Simulation summary

α-gadolinium metaborate by PBEsol, at the ground state's structure -> estimated depth of the Ce³⁺ 5d level below the conduction band edge 0.65 eV
LuYO3 in P3m1 by r2SCAN+U, at the ground state's structure -> estimated depth of the Ce³⁺ 5d level below the conduction band edge 0.83 eV
LaZn₂PN₄ in No. 121 by r2SCAN+U, at the ground state's structure -> estimated depth of the Ce³⁺ 5d level below the conduction band edge -0.28 eV
KNa₂GdI₆ in No. 146 by r2SCAN+U, at the ground state's structure -> estimated depth of the Ce³⁺ 5d level below the conduction band edge 0.71 eV
La2SiO4(CN2) in P21/c by r2SCAN+U, at the ground state's structure -> estimated depth of the Ce³⁺ 5d level below the conduction band edge 0.81 eV
Na₃GdI₃Br₃ in No. 146 by r2SCAN+U, at the ground state's structure -> estimated depth of the Ce³⁺ 5d level below the conduction band edge 0.74 eV
SrLu2O4 in Pnma by r2SCAN+U, at the ground state's structure -> estimated depth of the Ce³⁺ 5d level below the conduction band edge 0.39 eV
C-type lutetium pyrosilicate by r2SCAN+U, at the ground state's structure -> estimated depth of the Ce³⁺ 5d level below the conduction band edge 0.56 eV
lanthanum borogermanate in No. 144 by PBEsol, at the ground state's structure -> estimated depth of the Ce³⁺ 5d level below the conduction band edge -0.26 eV
Gd2OS2 in Pnma by PBEsol, at the ground state's structure -> estimated depth of the Ce³⁺ 5d level below the conduction band edge 0.13 eV
La₂MgHfO₆ in No. 14 by r2SCAN+U, at the ground state's structure -> estimated depth of the Ce³⁺ 5d level below the conduction band edge 0.24 eV
Na₃GdI₃Cl₃ in No. 146 by r2SCAN+U, at the ground state's structure -> estimated depth of the Ce³⁺ 5d level below the conduction band edge 0.73 eV
Sr₃Zr₂O₇ in No. 139 by r2SCAN+U, at the ground state's structure -> estimated depth of the Ce³⁺ 5d level below the conduction band edge -0.02 eV
KGd(CO3)2 in C2/c by r2SCAN+U, at the ground state's structure -> estimated depth of the Ce³⁺ 5d level below the conduction band edge 0.51 eV
BaLaGa₃O₇ in No. 35 by PBEsol, at the ground state's structure -> estimated depth of the Ce³⁺ 5d level below the conduction band edge -0.56 eV
strontium aluminate in No. 166 by r2SCAN+U, at the ground state's structure -> estimated depth of the Ce³⁺ 5d level below the conduction band edge 1.15 eV